HfZr2Si2(201) slab (space group P4/mbm, No. 127)
functional: r²SCAN
WF: 4.1 eV

antiperovskite Er3TlC(310) slab
functional: GGA-PBEsol
WF: 3.0 eV

Zr2NbC2(20-1) slab (space group C2/m, No. 12)
functional: r²SCAN
WF: 3.4 eV

W4Mo5(631) slab (space group I4/mmm, No. 139)
functional: r²SCAN
WF: 4.1 eV

Ca3Mg4In4(114) slab (space group Immm, No. 71)
functional: r²SCAN
WF: 3.6 eV

HfZn2Ga(110) slab (space group P4/mmm, No. 123)
functional: r2SCAN+rVV10
WF: 4.2 eV

CaAg3Ga2(11-20) slab (space group P6/mmm, No. 191)
functional: r²SCAN
WF: 4.0 eV

Pd5Cd3(100) slab (space group I4/mmm, No. 139)
functional: r2SCAN+rVV10
WF: 4.6 eV

SrRh2P2 (space group I4/mmm), (105) surface
functional: r²SCAN
WF: 3.2 eV

Sc2NiAs(111) slab (space group P2_1/m, No. 11), without spin polarization
functional: GGA-PBEsol
WF: 3.7 eV

PtSiSb (space group Pbca), (001) surface
functional: r²SCAN
WF: 5.0 eV

KPb4S5 (space group I4/m), (110) surface
functional: r2SCAN+rVV10
WF: 4.2 eV

Nb2CuAl3(11-20) slab (space group R-3m, No. 166)
functional: r²SCAN
WF: 4.5 eV

Ti4WC5(310) slab (space group I4/m, No. 87)
functional: r²SCAN
WF: 3.9 eV

hcp Gd (space group P63/mmc), (10-12) surface
functional: r²SCAN
WF: 3.1 eV
observed: Gd (hcp, P63/mmc): work function = 3.1 eV

Cu2Zn(01-12) slab (space group P-3m1, No. 164)
functional: r²SCAN
WF: 4.5 eV

Ti2V3C4(001) slab (space group C2/m, No. 12)
functional: r²SCAN
WF: 3.6 eV

Y2Ga(013) slab (space group Pnma, No. 62)
functional: r2SCAN+rVV10
WF: 3.4 eV

Hf6NiTe2(10-10) slab (space group P-62m, No. 189), without spin polarization
functional: r²SCAN
WF: 3.9 eV

LaMg3Ir(10-4) slab (space group P2_1/m, No. 11)
functional: r²SCAN
WF: 3.5 eV

Pd5Al3 (space group Pbam), (041) surface
functional: r²SCAN
WF: 4.8 eV

V12CrSi3(212) slab (space group Pmmm, No. 47)
functional: r²SCAN
WF: 4.0 eV

Tl2Mn3S6 (space group C2/m), (13-1) surface
functional: r²SCAN
WF: 5.0 eV

Nb8Fe (space group R-3), (10-10) surface
functional: r2SCAN+rVV10
WF: 4.6 eV